Calculations on hexagonal ZrMoN2 (#187) with LDA (remark: doubtful: it includes the strain energy of another functional's geometry) yield an E_f of -1.32 eV atom⁻¹.
With SevenNet-0 (machine-learned potential), we obtain for monoclinic LuScTaNbO8 (#3) a transverse wave speed c_T in a polycrystalline solid of 2.833 km s⁻¹ and a Θ_D (elastic) of 409.1 K.
With PBE, we obtain for the point defect F_O (3-fold site) in monoclinic ZrO2 (#14) (1 in 16) (remark: doubtful: it includes the strain energy of another functional's geometry) a ΔE_sub of 0.90 eV.
Calculations on orthorhombic Mg3ZnS2Se2 (#42) with LAK (remark: doubtful: it includes the strain energy of another functional's geometry) yield an energy of mixing ΔE_mix (reference states: Zn2SSe and Mg2SSe, both in space group P-4m2) of 6.383 meV atom⁻¹.
With PBEsol, we obtain for tetragonal GaScP2 (#115) a mean atomic volume of 22.7 Å³ per atom.
With PBE+D3, we obtain for a sheet of Cu3Bi2 (P-3m1) (2 layers) (remark: doubtful) a near-Fermi-level density of states (DOS, window half-width ≈ 0.2 eV) of 0.396 states/eV per atom.
Calculations on Ga substituting for Si in VSiC2 (P3m1) (1 in 9) with PBE yield a lattice parameter a of 3.148 Å, a c lattice constant of 5.245 Å and a relative variation of the volume per atom of 1.077 %.
With PBE, we obtain for orthorhombic WPt (#51) an E_f of -0.25 eV atom⁻¹.